DFT results

Q: What does LDA give for a monoclinic Ba2CaNbO6(0 1 0) slab [#12] (5.9 Å film)?
A: The DOS within ~0.2 eV of E_F is 0.874 states/eV per atom.

Task: estimate the HSE06 result for a neutral Cu vacancy defect (next to 10 Cu and 2 Ni) in monoclinic CoNi2Cu5 [#6] (32-atom cell, from the pure elements) (remark: doubtful: it includes the strain energy of another functional's geometry).
Answer: formation energy 0.89 eV

Task: estimate the PBEsol result for a neutral Zn-on-Cd antisite in a sheet of CdZn2Se3 (36-atom cell).
Answer: ionization energy 5.94 eV

Q: What does r²SCAN give for a substitutional P impurity at the S site (next to 2 Ac, 1 La and 3 Rb) in monoclinic Rb2AcLaS4 [#10] (1 in 16)?
A: The substitution energy E_sub is 3.48 eV.

Q: What does PBEsol give for a substitutional Ga impurity at the vanadium site in kagome-staircase nickel orthovanadate (1 in 4)?
A: The calculated highest occupied to lowest unoccupied eigenvalue gap is 0.000 eV.

Task: estimate the HSEsol result for monoclinic Ag5Al [#8].
Answer: DOS within ~0.4 eV of E_F 0.220 states/eV per atom

Q: What does LDA give for Cu2GaAlTe4 [I-42m]?
A: The calculated highest occupied to lowest unoccupied eigenvalue gap is 0.177 eV.

Task: estimate the vdW-DF2 result for monoclinic SbNO [#9].
Answer: CBM effective mass 0.49 m_e

Q: What does HSE06 give for a substitutional Al impurity at the Mg site in tetragonal BaMg2Si2 [#139] (1 in 10)?
A: The substitution energy E_sub is 0.29 eV.

Q: What does PBEsol give for the (100) surface of Sc2Co2Si [Immm] (3.8 Å film)?
A: The γ_surf is 1.93 J/m².

Task: estimate the PET-MAD-S 1.6+D3(BJ) (machine-learned potential) result for FrAgSnCl6 [P312].
Answer: E_form -1.34 eV per atom

Task: estimate the PBEsol result for a substitutional Si impurity at the Al site in hexagonal SrPt3Al2 [#191] (16.7% Si).
Answer: DOS within ~0.4 eV of E_F 0.301 states/eV per atom

Q: What does HSE06 give for orthorhombic Sc6ZnAl5 [#65]?
A: The DOS within ~0.4 eV of E_F is 0.347 states/eV per atom.

Q: What does r²SCAN give for tetragonal CaIr2Sn2 [#129]?
A: The DOS within ~0.2 eV of E_F is 0.436 states/eV per atom.

Q: What does PBEsol give for a (100) surface slab of TaWO4 (about 8 Å thick ({001} on the underlying tetragonal axes), with Mo for the outermost Ta)?
A: The DOS within ~0.2 eV of E_F is 0.287 states/eV per atom.

Task: estimate the HSE06 result for a rhombohedral InGa4As3Sb2(11-20) slab [#160] (6.3 Å film) (remark: doubtful: it includes the strain energy of another functional's geometry).
Answer: γ_surf 0.57 J/m²

Task: estimate the PET-MAD-S 1.6 (machine-learned potential) result for Rb substituting for K in KBe2BO3F2 [R32] (1 in 4).
Answer: substitution energy E_sub 0.01 eV

Task: estimate the HSE06+D3 result for an ultrathin sheet of monoclinic SnWMoS6 [#8] (2 layers).
Answer: ionization energy 5.92 eV

Task: estimate the PET-OMat-S (machine-learned potential) result for neutral Ca on the Ba site in orthorhombic BaCaMnTe3 [#63] (36-atom cell, from the pure elements) (remark: not the ground state).
Answer: formation energy 0.89 eV

Q: What does PBEsol give for Cd3ZnTeSe3 [Cm]?
A: The v_t (polycrystal) is 1.757 km/s and the Debye characteristic temperature from elastic data is 194.1 K.

Task: estimate the r²SCAN result for a neutral Ac vacancy defect in trigonal actinium sesquioxide (Ac2O3) [#164] (30-atom cell).
Answer: net spin magnetic moment per cell 3 Bohr magnetons and largest atomic spin magnetic moment 0.408 Bohr magnetons

Q: What does GAM give for a neutral C interstitial in rhombohedral Bi4As3 [#166] (28-atom cell)?
A: The DOS within ~0.4 eV of E_F is 0.497 states/eV per atom.

Q: What does r²SCAN give for a substitutional Fe impurity at the Co site in cubic ZrCoNiSn [#216] (1 in 8) (remark: doubtful: the cells may be in different spin or electronic states, so their differences needn't come from the stated change)?
A: The DOS within ~0.4 eV of E_F is 0.547 states/eV per atom.

Task: estimate the PET-OMat-S+D3(BJ) (machine-learned potential) result for a substitutional Bi impurity at the Zn site in monoclinic ZnBF5 [#15] (1 in 4).
Answer: substitution energy E_sub 1.57 eV

Task: estimate the PBEsol result for a trigonal GaAl3P3As(11-20) slab [#156] (7.8 Å film).
Answer: conduction band minimum below the vacuum level 3.97 eV

Q: What does HSE06 give for neutral Mo on the Ti site in tetragonal TiTa3Mo4 [#123] (32-atom cell, from the pure elements) (remark: doubtful: it includes the strain energy of another functional's geometry)?
A: The formation energy is -0.49 eV.

Q: What does HSE06 give for a tetragonal MgMnCu2S4(1 0 0) slab [#121] (5.3 Å film) (remark: doubtful)?
A: The conduction band minimum below the vacuum level is 5.44 eV.

Task: estimate the PBEsol result for a tetragonal GdScSi(1 0 0) slab [#139] (4.2 Å film).
Answer: workfunction 3.06 eV

Task: estimate the HSE06 result for a substitutional In impurity at the Mg site in tetragonal CaMgP [#139] (1 in 10) (remark: doubtful: it includes the strain energy of another functional's geometry).
Answer: substitution energy E_sub 0.86 eV

Q: What does r²SCAN give for neutral In on the Ag site (site 1 of 3) in tetragonal Sr2Ag4In3Al [#115] (30-atom cell)?
A: The DOS within ~0.4 eV of E_F is 0.451 states/eV per atom.

Q: What does LDA give for an ultrathin sheet of triclinic AuGaBrI3 [#1] (1 layer) (remark: doubtful: it includes the strain energy of another functional's geometry)?
A: The E_form is -0.58 eV per atom.

Q: What does rev-vdW-DF2 give for monoclinic ZrSn2S2Se4 [#8]?
A: The E_form is -0.71 eV per atom.